DFT results

We ran r2SCAN+rVV10 on Ba10Bi7Nb3O30 [P-1] and found that its highest AO figure of merit for longitudinal acoustic waves is 12.76 10⁻¹⁵ s³/kg, its Brillouin figure (n⁷p²/ρv)_max is 894 10⁻⁹ m² s/kg and its pressure coefficient of the mean refractive index is -1.50 10⁻³ per GPa. We ran r2SCAN on TaZn$_{2}$Al(221) surface [P4/mmm] and found that its work function Φ is 4.42 eV. When Zr$_{3}$SnO$_{8}$ [P1] (temperature: 300, grain: 20, mass of: Sn, mass: 91.2) is calculated with Boltzmann equation in r2SCAN, with Sn's mass set to 91.2, the average lattice thermal conductivity at 300 K for a grain size of 20 nm (BTE, r2SCAN, atomic mass of one element modified) is 3.16 W/(m K). We ran HSE06 on AgZn$_{2}$InSe$_{4}$ [I-42m] (remark: with a line 96% as strong at 192 cm⁻¹) and found that its Raman shift of the strongest line from 150 to 450 cm⁻¹ calculated with HSE06 is 161 cm-1. We ran Boltzmann equation in PET-OMat, on a structure that the potential relaxed and DFT didn't on zinc pyrovanadate [C2/c] (temperature: 300) and found that its Tr(κ$_{L}$)/3 at 300 K (BTE, ML interatomic potential) is 2.62 W/(m K), its MLIP-BTE lattice thermal conductivity κ$_{L}$ in the best-conducting direction at 300 K is 2.91 W/(m K), its smallest eigenvalue of κ$_{lat}$ (ML potential, phonon BTE, T = 300 K) is 2.38 W/(m K), its max-to-min anisotropy ratio of the phonon thermal conductivity at 300 K from BTE calculations with a machine-learned force field is 1.23, its directionally averaged lattice thermal conductivity κ$_{L}$ of the isotopically pure crystal at 300 K from the phonon BTE with an ML potential is 2.63 W/(m K) and its mean relative phonon linewidth at 300 K (BTE, machine-learning potential) is 3.64 %. We ran r2SCAN, for the best-conducting or the mean polarisation on Sc$_{2}$Ni$_{6}$C [P4/mmm] (remark: above a zero of ε1 at 0.56 eV that is too damped to count) and found that its ħω_p of the lowest plasmon (most conductive polarisation or polarisation average) is 10.86 eV. We ran HSE06 on LuAgSe$_{2}$ [P2$_{1}$2$_{1}$2$_{1}$] and found that its theoretical band gap E$_{g}$ is 2.12 eV. When titanium triselenide [P2$_{1}$/m] is calculated with vdW-DF3-opt2, the volumetric mass density is 5.62 g cm⁻³, the formation energy ΔE$_{cp}$ relative to the most competing phases is 6 meV/atom and the density of states at the Fermi level is 0.27 per eV per atom. When Y$_{5}$Sn$_{4}$ [Cmce] is calculated with r2SCAN, the K$_{0}$ is 64 GPa. When ScPdZn [Pnma] is calculated with r2SCAN, the atomic volume is 17.0 Å3/atom. We ran r2SCAN+rVV10 on Bi2Ge2Se5 [P-3m1] and found that its conduction-band density of states effective mass is 0.24 m₀, its hole density-of-states effective mass is 0.47 m₀, its smallest vertical gap to the next band up among states near the conduction band edge is 0.53 eV, its lightest principal electron mass is 0.15 m₀, its largest principal value of the conduction-band effective mass tensor is 0.95 m₀ and its abs(E$_{c}$↑ − E$_{c}$↓) is 0.00 eV. When Li$_{3}$Zn$_{2}$SbO$_{6}$ [C2/m] is calculated with HSE06, the theoretical band gap E$_{g}$ is 4.61 eV. When Y$_{5}$Cd$_{4}$Al [P4/mmm] is calculated with r2SCAN, the magnetic moment per atom is 0.00 μ_B/atom. We ran HSE06 on NaClO3 [P213] and found that its theoretical band gap E$_{g}$ is 7.52 eV. We ran r2SCAN on vanadium fluorophosphate [C2/c] and found that its volumetric mass density is 3.38 g cm⁻³, its formation energy ΔE$_{cp}$ relative to the most competing phases is 1 meV/atom and its atomisation energy per atom is 5.50 eV/atom. When Ga$_{4}$GeSb$_{2}$Te [I-42m] is calculated with HSE06, the HSE06 Fermi surface complexity factor for electrons is 2.6, the effective mass m* of electrons along the axis of smallest mass from the HSE06 hybrid functional is 0.14 m₀, the effective mass m* of electrons along the axis of largest mass from the HSE06 hybrid functional is 0.15 m₀, the smallest HSE06-calculated vertical energy difference between the electron band and the next band near the CB edge is 0.43 eV, the assured n-type complexity factor calculated with the HSE06 hybrid functional is 0.9 and the assured m*$_{DOS}$,e (HSE06) is 0.06 m₀. We ran r2SCAN+rVV10 on AgIn$_{2}$Se$_{4}$ [I-4] and found that its plasma frequency along the a axis is 2.39 eV, its ħω_p,b is 2.39 eV, its c-axis plasma frequency is 2.54 eV and its ω$_{p}$ (maximum over directions) is 2.54 eV. When MgZr$_{3}$Zn$_{4}$ [I4/mmm] is calculated with r2SCAN with the coupling to phonons, the Sommerfeld coefficient γ (r2SCAN, SOC-corrected where applicable) is 8.45 mJ/(mol K²). When half-Heusler NdPdBi is calculated with DD-r2SCANH (remark: 4f levels left out), the DD-r2SCANH minimum direct gap minus fundamental gap is 0.39 eV. When CdAl$_{4}$Sb$_{4}$S [R3m] is calculated with r2SCAN+rVV10, the volumetric mass density is 4.33 g cm⁻³, the formation energy ΔE$_{cp}$ relative to the most competing phases is 16 meV/atom and the atomisation energy per atom is 3.42 eV/atom. When HfGaGe [Cmcm] is calculated with r2SCAN, the volumetric mass density is 10.06 g cm⁻³, the formation energy ΔE$_{cp}$ relative to the most competing phases is 19 meV/atom, the atomisation energy per atom is 4.85 eV/atom and the density of states at the Fermi level is 0.36 per eV per atom. When Be$_{2}$Ge$_{2}$AsP$_{3}$ [C2] is calculated with r2SCAN, the maximum directional lattice thermal conductivity at 300 K from the Boltzmann transport equation with r2SCAN is 54.17 W/(m K). We ran r2SCAN on MgSc$_{2}$O$_{4}$ [Fd-3m] and found that its enthalpy of formation is -3.57 eV/atom. We ran r2SCAN on Y$_{5}$Pb$_{3}$(11-22) surface [P6$_{3}$/mcm] and found that its surface energy is 1.06 J m⁻². We ran r2SCAN+U on Mg$_{2}$NiTa$_{2}$O$_{8}$(31-1) surface [C2/c] and found that its surface energy is 1.28 J m⁻². When Ni$_{6}$GeO$_{8}$ [Fm-3m] is calculated with r2SCAN+U with the gap of HSE06, with independent particles, the extinction coefficient k of the film at 248 nm is 0.28 and the real part of the film's complex refractive index at 248 nm is 3.00. We ran HSE06 on La$_{3}$SbN$_{2}$ [Cmcm] and found that its theoretical band gap E$_{g}$ is 1.42 eV. We ran r2SCAN on double perovskite LiLa$_{2}$IrO$_{6}$ and found that its modulus of rigidity (G) is 51 GPa and its Young's modulus E is 133 GPa. We ran r2SCAN on Sr$_{4}$Ag$_{3}$Mn$_{2}$O$_{4}$S$_{4}$ [Ibam] and found that its atomic volume is 17.7 Å3/atom. We ran r2SCAN on Zr$_{4}$FePt(112) surface [I422] and found that its surface energy is 1.92 J m⁻². We ran r2SCAN, with independent particles on Bi$_{3}$Cu$_{2}$Sb$_{3}$O$_{14}$ [R-3m] and found that its extinction coefficient k of the film at 365 nm is 0.32 and its real part of the film's complex refractive index at 365 nm is 2.71. We ran r2SCAN on Ti$_{2}$Ge [I4/mcm] and found that its 300 K resistivity of 8-nm-wide square nanowires calculated with the r²SCAN functional is 23.8 μΩ·cm.